Crystal & Symmetry & Case & Theory & Result \\
\hline
Pt4NiCu11 & Fmmm & - & r2SCAN+SOC & density of states within about 0.4 eV of the Fermi level 0.614 states/eV per atom \\
Sr2Ni4Ga3Sn & C222 & - & BLYP & density of states within about 0.4 eV of the Fermi level 0.592 states/eV per atom \\
MgSn2O3 & Pmmn & two-dimensional structure, 1-layer slab & r2SCAN+rVV10 & ionization potential 5.52 eV \\
B2 IrAl & - & - & r²SCAN & density of states within about 0.4 eV of the Fermi level 0.335 states/eV per atom \\
FeCoB2 & P21/c & - & GGA-PBEsol & density 7.449 g/cm³; mean distance to the nearest neighbour 1.950 Å; lattice constant a 6.115 Å; lattice constant b 3.888 Å; lattice constant c 5.115 Å; β of the conventional cell 90.05 ° \\
hexagonal YH3O3 (0001) surface & - & d_slab = 7.0 Å & HSE & ionization potential 6.59 eV \\
YLuO3 & R-3 & Ti substituting for Y, 1 in 6 & HSE & calculated widest gap near the Fermi level 3.014 eV; calculated gap between filled and empty levels 2.737 eV; net spin moment of the cell 1 μB; largest spin moment on one atom 0.770 μB \\
MoSeTe & Pnnm & two-dimensional structure, 1-layer slab & r²SCAN & calculated smallest direct gap 1.461 eV \\